First-principles data

Task: estimate the DFT-r2SCAN result for Ba4Zn3F14 in P-62m.
Answer: Kurtz–Perry effective second-harmonic generation coefficient dKP 0.18 pm/V, maximum second-order NLO coefficient d for co-polarized fundamental and SH waves 0.26 pm/V and nonlinear optical Miller delta δM 0.064 pm/V

Q: What does DFT-r2SCAN give for BaSrSi in #62?
A: The static dielectric constant ε0 is 26.9.

Q: What does DFT-r2SCAN give for LiCo5S8 in #216 (temp. 600 K)?
A: The ω at 50% κph accumulation is 63 1/cm and the ω at 90% κph accumulation is 126 1/cm.

Task: estimate the DFT-r2SCAN result for Ag3SnP7 in #11.
Answer: rms displacement of Ag along the a axis at 298 K 0.103 Å, RMS atomic displacement (Ag, b axis, 298 K) 0.125 Å, u_rms,∥c(Ag, 298 K) 0.097 Å, rms displacement of Sn along the a axis at 298 K 0.088 Å, RMS atomic displacement (Sn, b axis, 298 K) 0.089 Å and u_rms,∥c(Sn, 298 K) 0.086 Å

Q: What does r²SCAN+rVV10 give for Eu4OCl6 in #186?
A: The averaged Eu self-IFC is 94 N/m, the averaged O self-IFC is 130 N/m and the averaged Cl self-IFC is 56 N/m.

Task: estimate the DFT-r2SCAN result for B20 RuSi.
Answer: electronic dielectric constant 34.5, ionic dielectric constant 15.2, refractive index (RI) 5.88, linear birefringence 0.000, below-bandgap Fresnel reflectance 0.503 and electronic polarizability 5.70 Å³ per formula unit

Task: estimate the DFT-r2SCAN result for BaMg2Al2N4 in #8.
Answer: maximum thickness-shear-mode (TSM) coupling coefficient k² 0.3 %, highest transverse thin-film piezoelectric coefficient e31,f 0.18 C/m² and highest figure of merit for piezoelectric energy harvesting 0.25 GPa

Task: estimate the r²SCAN+U result for Be3Mn4Si3O12Se in #218 (temp. 600 K).
Answer: cubic-to-harmonic force ratio in percent at classical thermal displacements 21, four-phonon percentage of the total scattering rate of heat-carrying phonons 10 and 100 × κC/(κP + κC) 15